Simulation summary

Rh2PtInB [P4/mmm], on the lattice of Rh2NiInB by HSE06 (remark: doubtful: the average over energy may be far from the value at the Fermi level itself, and can even change the other way) -> density of electronic states g(E) within roughly 0.2 eV on either side of the Fermi level 0.118 states/eV per atom
Zr2Hf2CoIrSi4 [C222] by LDA (remark: doubtful: it includes the strain energy of another functional's geometry) -> heat of formation -0.60 eV per atom
SnSi₃ [R3m] by r2SCAN -> volume per atom 23.5 Å3/atom
Hf3Si [Pm-3m] by PBEsol -> electron-phonon coupling constant λ 0.782, electronic MFP λe (T = 300 K) 3.102 nm